Formula; System; Method; Remark; Work function change upon coating (vacuum level shift, no band bending) [eV]
clean (-111) surface of monoclinic HfO2; ordered monolayer of the carboxylic acid C5H10O2 (R-COOH → RCOO* + H*, R = butyl, H* on a surface anion), 4.58 molecules per nm², 2 per cell; r²SCAN+rVV10 on rev-vdW-DF2 geometries; "this kind of calculation missed its lab check; such changes were mostly too negative"; -1.54